r²SCAN run on indium zinc oxide (amorphous, 1 In per 5 Zn), Zn atom (bonded to 4 O; 3.25 Å from the defect) at interstitial H (charge -1; as H on metal; nearest metals Zn at 1.6 Å, Zn at 1.7 Å, Zn at 2.9 Å, Zn at 3.2 Å and Zn at 3.2 Å) (remark: not checked against measurements; a learned potential made the glass; usually not the lowest form at this charge; includes a lasting rearrangement of the glass; without the cell's charged background, about 0.2 eV higher per unit of positive charge; with the core hole its sign may differ) finished: initial-state Zn 1s binding energy relative to the average for zinc in the defect-free film = -0.32 eV, initial-state contribution to the Zn 1s binding energy shift, referenced to the same atom with no defect present = -0.20 eV
r²SCAN run on indium zinc oxide (amorphous, 1 In per 2 Zn), Zn atom (bonded to 6 O; to 4 O without the defect; 3.80 Å from the defect) at interstitial H (charge -1; as a hydroxyl; nearest metals Zn at 2.3 Å, In at 2.4 Å, Zn at 2.5 Å, Zn at 2.6 Å and In at 3.1 Å) (remark: not checked against measurements; a learned potential made the glass; it may ionize in a larger cell; metals trap two of the electrons, and in HSE06 such forms are almost never as stable as charge +1; includes a lasting rearrangement of the glass; without the cell's charged background, about 0.2 eV higher per unit of positive charge; with the core hole its sign may differ) finished: initial-state Zn 1s binding energy relative to the average for zinc in the defect-free film = -0.43 eV, initial-state contribution to the Zn 1s binding energy shift, referenced to the same atom with no defect present = -0.53 eV
r²SCAN run on gallium zinc oxide (amorphous, 1 Ga per 2 Zn), Zn atom (bonded to 4 O; 3.65 Å from the defect) at interstitial H (charge -1; as a hydroxyl; nearest metals Zn at 2.4 Å, Zn at 2.4 Å, Zn at 2.7 Å, Zn at 2.9 Å and Ga at 3.3 Å) (remark: not checked against measurements; a learned potential made the glass; metals trap two of the electrons, and in HSE06 such forms are almost never as stable as charge +1; includes a lasting rearrangement of the glass; without the cell's charged background, about 0.2 eV higher per unit of positive charge; with the core hole its sign may differ) finished: initial-state Zn 1s binding energy relative to the average for zinc in the defect-free film = -0.10 eV, initial-state contribution to the Zn 1s binding energy shift, referenced to the same atom with no defect present = 0.12 eV
r²SCAN run on amorphous Ga-Zn oxide (Ga:Zn = 1:1), Zn atom (bonded to 4 O; 2.80 Å from the defect) at an O vacancy (charge +2; the missing O was bonded to 1 Ga and 3 Zn; nearest metals Ga at 2.2 Å, Zn at 2.7 Å, Zn at 2.8 Å, Zn at 2.8 Å and Zn at 3.1 Å) (remark: not checked against measurements; a learned potential made the glass; includes a lasting rearrangement of the glass; without the cell's charged background, about 0.2 eV higher per unit of positive charge; with the core hole its sign may differ) finished: initial-state Zn 1s binding energy relative to the average for zinc in the defect-free film = 0.07 eV, initial-state contribution to the Zn 1s binding energy shift, referenced to the same atom with no defect present = -0.20 eV
r²SCAN run on amorphous Ga-Zn oxide (Ga:Zn = 2:1), Zn atom (bonded to 4 O; 3.97 Å from the defect) at an O vacancy holding one H (charge +1; as H on metal; the missing O was bonded to 2 Ga and 1 Zn; nearest metals Ga at 1.7 Å, Zn at 2.0 Å, Ga at 2.5 Å, Zn at 2.9 Å and Ga at 3.1 Å) (remark: not checked against measurements; a learned potential made the glass; includes a lasting rearrangement of the glass; without the cell's charged background, about 0.2 eV higher per unit of positive charge; with the core hole its sign may differ) finished: initial-state Zn 1s binding energy relative to the average for zinc in the defect-free film = 0.18 eV, initial-state contribution to the Zn 1s binding energy shift, referenced to the same atom with no defect present = -0.08 eV
r²SCAN run on indium zinc oxide (amorphous, 1 In per 3 Zn), Zn atom (bonded to 4 O; 2.50 Å from the defect) at an O vacancy (charge +2; the missing O was bonded to 2 In and 2 Zn; nearest metals Zn at 2.1 Å, Zn at 2.5 Å, In at 2.5 Å, Zn at 2.9 Å and In at 2.9 Å) (remark: not checked against measurements; a learned potential made the glass; includes a lasting rearrangement of the glass; without the cell's charged background, about 0.2 eV higher per unit of positive charge; with the core hole its sign may differ) finished: initial-state Zn 1s binding energy relative to the average for zinc in the defect-free film = 0.62 eV, initial-state contribution to the Zn 1s binding energy shift, referenced to the same atom with no defect present = 0.10 eV
r²SCAN run on amorphous In-Ga-Zn-O (In:Ga:Zn = 1:3:6), Zn atom (bonded to 4 O; 1.85 Å from the defect) at an O vacancy (charge 0; the missing O was bonded to 1 Ga and 3 Zn; nearest metals Ga at 1.4 Å, Zn at 1.7 Å, Zn at 1.8 Å, Zn at 2.5 Å and Zn at 3.5 Å) (remark: not checked against measurements; a learned potential made the glass; with the core hole its sign may differ) finished: initial-state Zn 1s binding energy relative to the average for zinc in the defect-free film = 0.74 eV, initial-state contribution to the Zn 1s binding energy shift, referenced to the same atom with no defect present = 0.51 eV
r²SCAN run on amorphous In-Ga-Zn oxide (In:Ga:Zn = 2:1:3), Zn atom (bonded to 4 O; to 5 O without the defect; 2.53 Å from the defect) at an O vacancy (charge +2; the missing O was bonded to 2 Ga and 2 Zn; nearest metals Ga at 1.9 Å, Zn at 2.4 Å, Ga at 2.4 Å, Zn at 2.5 Å and Zn at 3.6 Å) (remark: not checked against measurements; a learned potential made the glass; includes a lasting rearrangement of the glass; without the cell's charged background, about 0.2 eV higher per unit of positive charge; with the core hole its sign may differ) finished: initial-state Zn 1s binding energy relative to the average for zinc in the defect-free film = -0.30 eV, initial-state contribution to the Zn 1s binding energy shift, referenced to the same atom with no defect present = 0.28 eV
r²SCAN run on amorphous In-Ga-Zn-O (In:Ga:Zn = 2:1:2), Zn atom (bonded to 4 O; 2.42 Å from the defect) at interstitial H (charge -1; as H on metal; nearest metals In at 1.8 Å, In at 2.0 Å, Zn at 2.4 Å, Zn at 2.7 Å and In at 3.2 Å) (remark: not checked against measurements; a learned potential made the glass; usually not the lowest form at this charge; without the cell's charged background, about 0.2 eV higher per unit of positive charge; with the core hole its sign may differ) finished: initial-state Zn 1s binding energy relative to the average for zinc in the defect-free film = -0.76 eV, initial-state contribution to the Zn 1s binding energy shift, referenced to the same atom with no defect present = -0.55 eV
r²SCAN run on amorphous In-Ga-Zn-O (In:Ga:Zn = 1:1:4), Zn atom (bonded to 4 O; 2.36 Å from the defect) at an O vacancy holding one H (charge -1; as H on metal; the missing O was bonded to 1 In and 2 Zn; nearest metals Zn at 1.6 Å, Zn at 1.8 Å, In at 1.8 Å, In at 2.8 Å and Zn at 2.8 Å) (remark: not checked against measurements; a learned potential made the glass; metals trap two of the electrons, and in HSE06 such forms are almost never as stable as charge +1; without the cell's charged background, about 0.2 eV higher per unit of positive charge; with the core hole its sign may differ) finished: initial-state Zn 1s binding energy relative to the average for zinc in the defect-free film = 0.05 eV, initial-state contribution to the Zn 1s binding energy shift, referenced to the same atom with no defect present = -0.02 eV
r²SCAN run on gallium zinc oxide (amorphous, 1 Ga per 5 Zn), Zn atom (bonded to 4 O; 3.82 Å from the defect) at an O vacancy holding one H (charge -1; as H on metal; the missing O was bonded to 4 Zn; nearest metals Zn at 1.6 Å, Zn at 1.8 Å, Zn at 1.8 Å, Zn at 2.5 Å and Zn at 3.4 Å) (remark: not checked against measurements; a learned potential made the glass; metals trap two of the electrons, and in HSE06 such forms are almost never as stable as charge +1; without the cell's charged background, about 0.2 eV higher per unit of positive charge; with the core hole its sign may differ) finished: initial-state Zn 1s binding energy relative to the average for zinc in the defect-free film = -0.10 eV, initial-state contribution to the Zn 1s binding energy shift, referenced to the same atom with no defect present = 0.01 eV